Simulation summary

When In2AlN3 (space group No. 36) is calculated with r²SCAN+rVV10, the formation energy per atom is -0.62 eV/atom.
When HfGeTe4 (010)/Bi2TeO6 (010) is calculated with r²SCAN+rVV10, the work of separation per unit area is 0.195 J/m², the shortest nearest-neighbor distance across the interface is 2.11 angstrom and the dipole potential step across the interface is -0.535 eV.
When NdPt2 (111)/Ru (0001) is calculated with r²SCAN+rVV10, the work of separation per unit area is 3.70 J/m², the shortest nearest-neighbor distance across the interface is 2.69 angstrom and the junction contact potential is -1.08 eV.
We ran r²SCAN+rVV10 on P4/nmm TmOI(001) on Fddd RuAl2(111), fit 2 and found that its work of separation per unit area is 0.275 J/m², its shortest nearest-neighbor distance across the interface is 3.18 angstrom and its dipole potential step across the interface is -0.805 eV.
When the a-Al2O3/Ru3Mo interface is calculated with r²SCAN with HSE06 band edges (remark: a learned potential made the glass; doubtful), the ΦBp is 3.92 eV.
When the 2D heterostructure PtSSe/MoTeS is calculated with r²SCAN+rVV10, the adhesion energy is 16.5 meV/Å², the separation between the two sheets is 3.39 angstrom and the interlayer dipole step is -0.132 eV.
When a film of AlP (110) on RbLaO2 (10-14) is calculated with r²SCAN+rVV10 with HSE06 band edges, the valence band discontinuity ΔEv (positive if higher in AlP) is 0.270 eV and the conduction band discontinuity ΔEc (positive if higher in AlP) is -2.21 eV.
When Au(001) on LiNbO3(11−20) (lithium niobate structure) is calculated with r²SCAN+rVV10 with HSE06 band edges, the ΦBn is 1.07 eV.